Simulation summary

BaSrCr2O4 (P4/mmm) by DFT (r2SCAN) -> atomic volume 14.5 Å^3/atom
Pt3BrCl5 (Cm) by r2SCAN+rVV10 -> lowest zone-centre optical mode frequency 23 cm^-1, maximum zone-center phonon frequency without the nonanalytic correction 347 cm^-1
Rb2BaSn6 (P-31m) by DFT (r2SCAN) -> net spin moment 0.00 Bohr magnetons per atom
PbMnF6 (R-3m) by r2SCAN+U -> largest local moment 2.49 μ_B, μ_0M_s 0.00 T, energy of the lowest non-ferromagnetic order relative to the ferromagnetic state -1.2 meV per magnetic atom
HfIrPt2 (Cmcm) by DFT (r2SCAN) -> atomic volume 15.8 Å^3/atom
EuPb (P4/mmm) by r2SCAN+rVV10 -> net spin moment 0.00 Bohr magnetons per atom
ordered K0.5Li0.5I (I-42d) by r2SCAN+rVV10 -> net spin moment 0.00 Bohr magnetons per atom
BPO4 (I-43d) by DFT (r2SCAN) -> net spin moment 0.00 Bohr magnetons per atom
CoFe2Se4 (Cmcm) by DFT (r2SCAN) -> largest local moment 3.37 μ_B, μ_0M_s 0.00 T, energy of the lowest non-ferromagnetic order relative to the ferromagnetic state -353 meV per magnetic atom
Ta2VPt (Ama2) by DFT (PBE) -> net spin moment 0.14 Bohr magnetons per atom
TiNiGe (Pnma) by hybrid DFT (HSE06) -> theoretical band-gap energy 0.00 eV
K2IrH6 (Fm-3m) by DFT (r2SCAN) -> net spin moment 0.11 Bohr magnetons per atom